First-principles data

Within optB88-vdW//rev-vdW-DF2, the ALD surface step Co(CH$_3$CH(CH$_2$)NC(CH$_3$)NCH(CH$_3$)CH$_3$)* → Co* + CH$_3$CH(CH$_2$)NC(CH$_3$)NCH(CH$_3$)CH$_3$* on the Al/Co-terminated CoAl(110) slab (remark: the same calculation in rev-vdW-DF2 missed its lab check; the program warned about an electronic state; the barrier may be far too high, as the path may not begin at the reactant's lowest pose) is found to have an activation barrier from the adsorbed reactant of 0.80 eV.
an O dangling bond (backed by one Al) with added H near the interface of amorphous Al2O3 on monolayer MoS2 (0.3 Å into the a-Al$_2$O$_3$ from interface 2) was studied in r2SCAN+rVV10 (remark: one site in one model; this method missed its lab check), where its O-H bond length (charge state 0) equals 0.958 Å, its harmonic O-H stretch wavenumber (charge state 0) equals 3869 cm-1, its anharmonic O-H stretch wavenumber (charge state 0) equals 3700 cm-1, its harmonic O-D stretch wavenumber (charge state 0) equals 2816 cm-1 and its anharmonic O-D stretch wavenumber (charge state 0) equals 2726 cm-1.
An S atom (bonded to 3 W at 2.36 to 2.37 Å; 3.2 Å from the defect's centre; 1.4 Å into the monolayer WS2 from the other interface) at an S vacancy (charge 0; 1.5 Å into the monolayer WS2 from the interface) in a stack of amorphous HfO$_2$ film on a monolayer of WS$_2$ was studied in r2SCAN ΔSCF on HSE06+D3(BJ) geometries (remark: atoms' shifts narrowly missed their lab check; one small model of the interface), where its core-level S 2p binding-energy shift (relative to the same atom without the defect) equals -0.10 eV.
Within hybrid DFT (HSE06), a pair made of W on the In site and F at an interstitial site in ZnGaInO$_4$ (P2/m, #10) (Ga and Zn ordered in rows, charge +1, spin 1/2, on the In site with 6 O at a mean 2.19 Å, about Cs symmetry, nucleus: In with 6 O at 2.12 to 2.32 Å, 3.32 Å from the atom with the most spin, mean of 2 alike) (remark: sensitive to the k-mesh) is found to have a net spin on the atom (in its Voronoi cell) of 0.001 electrons and a net s spin on the atom (in its PAW sphere) of 0.001 electrons.
2H-MoS2 (P63/mmc) with O on 1% of the S sites (3.7×10²⁰ cm⁻³) (bulk layered crystal, periodic array of neutral dopants, at the undoped r2SCAN+rVV10 lattice, no spin-orbit coupling) was studied in TASK on r2SCAN+rVV10 geometries (remark: the same calculation in HSE06 missed its lab check; other states lie between the host-like edges; the band edge that is followed isn't the host's outermost in this method), where its calculated change in the band gap on doping (between the host-like band edges) equals 0.002 eV.
interstitially incorporated Ti in amorphous LaAlO$_3$ (charge q = +1, average of all cells) was studied in DFT (r2SCAN) (remark: a learned potential made the glass; an electronic state is unsure), where its Bader charge of Ti (at the transition state of migration) equals 1.23 e, its net spin moment (at the transition state of migration) equals 3 μB, its distance from Ti to its nearest atom (at the transition state of migration) equals 1.96 Å and its strain energy of the glass (at the transition state of migration) equals 2.96 eV.
a wurtzite Al$_{0.67}$Sc$_{0.33}$N(0001) film sandwiched between two Mo(110) electrodes under short-circuit boundary conditions (8 cation planes thick, ordered alloy with zigzag chains of the rarer cation, bcc Mo strained to fit the film, abrupt single-domain model, polarized from bottom to top, with one N vacancy in the layer of cation plane 5 from the bottom, one per 83 Å², neutral cell, planes counted from the interface that the polarization points away from) was studied in r2SCAN+rVV10 (remark: not checked against measurements), where its mean cation Bader charge in cation plane 1 equals 2.18 e, its mean cation Bader charge in cation plane 2 equals 2.23 e, its mean cation Bader charge in cation plane 3 equals 2.23 e, its mean cation Bader charge in cation plane 4 equals 2.22 e, its mean cation Bader charge in cation plane 5 equals 2.07 e and its mean cation Bader charge in cation plane 6 equals 2.22 e.
Within HSE06 on r2SCAN geometries, Si (Fd-3m) substitutionally doped with 1.5×10²¹ cm⁻³ Be (3.12 at.%) (neutral dopants on a regular lattice, r2SCAN cell of the dopant-free crystal, SOC off) (remark: not checked against measurements) is found to have a Fermi level below the valence band edge (undoped host with as many holes in jellium) of 0.614 eV.